First-principles data

At the PW6B95-D3(BJ)//ωB97X-D3(BJ) level, the gas-phase formation of Ru(HCOO)Cl(CO)3 and HCl from RuCl2(CO)3 and HCOOH by protonolysis (remark: the same calculation in ωB97M-V missed its lab check on activation energies) shows a 298 K activation enthalpy for the singlet channel measured from the separated-reactant asymptote of -30.1 kJ/mol.

At the PBE0-D3(BJ)//ωB97X-D3(BJ) level, the gas-phase ligand-exchange reaction SnH3Cl + AlH3 → SnH4 + AlH2Cl (remark: not checked against measurements) shows a 298 K activation enthalpy for the singlet channel measured from the separated-reactant asymptote of -50.8 kJ/mol.

According to PW6B95-D3(BJ)//ωB97X-D3(BJ), the gas-phase formation of B(CH3)2(SCH3) and CH4 from B(CH3)3 and CH3SH by protonolysis (remark: the same calculation in ωB97M-V missed its lab check on activation energies) has a 298 K activation enthalpy for the singlet channel measured from the separated-reactant asymptote of 81.2 kJ/mol.

According to PBE0-D3(BJ)//ωB97X-D3(BJ), the gas-phase abstraction reaction of H atoms with Sn(CH3)4 to give Sn(CH2)(CH3)3 and H2 (remark: the same calculation in ωB97M-V missed its lab check on activation energies) has an enthalpy of activation at 298 K (doublet pathway, from separated reactants) of 26.8 kJ/mol.